Computed values

solvated intermediate in oxidation of the In-As bond of cluster In(OH)2(H2O)-AsH2 (InAs model) by H2O2 in aqueous solution, 2 further explicit waters, etchant at 1 mol/L, multistep oxidation; at this point: with the bond whole and a new group other than water on the metal by ωB97M-V/SMD//B3LYP-D4 -> In-As Wiberg bond order (bond to the leaving group) 0.96, intrinsic atomic orbital (IAO) charge on the In center 1.28 e, IAO-derived partial atomic charge on the As being displaced -0.15 e
second intermediate along the pathway by which HF breaks the In–As bond of In(OH)2(H2O)-AsH2 (a cluster representing InAs) in water, no further explicit waters, etchant at 1 mol/L, a path on which the metal first binds the new group; at this point: with the bond whole and a new group other than water on the metal by ωB97M-V/SMD//B3LYP-D4 -> In-As Wiberg bond order (bond to the leaving group) 0.57, intrinsic atomic orbital (IAO) charge on the In center 1.49 e, IAO-derived partial atomic charge on the As being displaced 0.32 e, Wiberg bond index of the newly formed In–F bond 0.40